optB88-vdW predicts that LuPd3 (Pm-3m) has an energy of formation of -0.92 eV/atom.